Simulation summary

Q: What does optB88-vdW//r2SCAN+rVV10 give for the reaction MoCl5 → MoCl4* + Cl* at a full inhibitor layer of aniline (bound by aniline → C6H6N* + ½ H2; 2.0 per nm²) on W(110) (clean surface) (1.48 nm² cell) (remark: not checked against measurements; other bonds change too)?
A: The reaction energy from the separated reactants to the adsorbed products is -4.76 eV.

Q: What does r2SCAN meta-GGA give for an O atom (bonded to 2 In, 1 Ga and 1 Zn; 3.84 Å from the defect) at an O vacancy (charge 0; the missing O was bonded to 1 In and 2 Ga; nearest metals Ga at 1.2 Å, In at 1.9 Å, Ga at 2.1 Å, Ga at 3.3 Å and Zn at 3.4 Å) in amorphous oxide with a metal composition of In:Ga:Zn = 2:1:2 (remark: not checked against measurements; a learned potential made the glass; it may ionize in a larger cell; with the core hole its sign may differ)?
A: The initial-state O 1s core-level binding energy shift relative to the O average in the defect-free film is -0.34 eV and the initial-state O 1s core-level shift (CLS) from the same atom's binding energy in the pristine structure is 0.09 eV.

Q: What does ωB97M-V//ωB97X-D3(BJ) give for the gas-phase ion-pair formation e⁻ + Zr(MeCp)Me(OMe) → ZrMe(OMe)⁺ + MeCp⁻ + e⁻ (remark: not checked against measurements)?
A: The thermodynamic threshold energy at 0 K is 8.91 eV.

Task: estimate the r2SCAN-D4//ωB97X-D3(BJ) result for the gas-phase DEA reaction CrBr4 + e⁻ → CrBr3 + Br⁻ (remark: not checked against measurements).
Answer: thermodynamic threshold energy at 0 K -0.91 eV

Task: estimate the r2SCAN ΔSCF on r2SCAN+rVV10 geometries result for a surface Ru atom (bonded to 9 Ru, and to N of the adsorbate; 0.1 Å above the adsorbate-free surface's top heavy atom) beside intact adsorbed HNMe2 on bare Ru(0001) slab (coverage 0.99 per nm²) (remark: its lab check passed, but had no case like this).
Answer: Ru 3d5/2 core-level binding energy relative to EF (calibrated against one experimental peak) 279.83 eV, Ru 3d5/2 core-level shift with respect to the substrate line -0.16 eV, initial-state contribution to the Ru 3d5/2 core-level shift relative to the substrate peak -0.14 eV and final-state component of the Ru 3d5/2 CLS (referenced to the substrate line) -0.02 eV

Task: estimate the PBE0-D3(BJ) result for the gas-phase reaction NHNH → NHN + H (remark: not checked against measurements).
Answer: enthalpy of reaction at 298 K 249.9 kJ/mol and entropy of reaction at 298 K and 1 bar 121 J/(mol K)

Q: What does r2SCAN meta-GGA give for an In atom (bonded to 6 O; 3.79 Å from the defect) at an O vacancy (charge +2; the missing O was bonded to 2 Ga and 1 Zn; nearest metals Ga at 2.5 Å, Ga at 2.9 Å, Zn at 3.0 Å, Ga at 3.6 Å and In at 3.8 Å) in InGaZnO4 (amorphous, low density, 4.75 g/cm³) (remark: not checked against measurements; a learned potential made the glass; without the cell's charged background, about 0.2 eV higher per unit of positive charge; with the core hole its sign may differ)?
A: The initial-state In 1s core-level binding energy shift relative to the In average in the defect-free film is 0.16 eV and the initial-state In 1s core-level shift (CLS) from the same atom's binding energy in the pristine structure is 0.43 eV.

Task: estimate the r2SCAN+rVV10 result for a free-standing (111) slab of polar orthorhombic (Pca21) Hf0.5Zr0.5O2 with 5 cation layers (polar axis c, Hf and Zr in alternate planes, with 1 × (O replaced by N on the positive face and H⁺ added on the negative face) per 45 Å² cell) (remark: not checked against measurements; sensitive to the arrangement of H; the k-mesh can miss a band edge).
Answer: bulk-referenced electron affinity (positive polarization face) 2.58 eV and χ (bulk CBM, P⁻ surface) 1.87 eV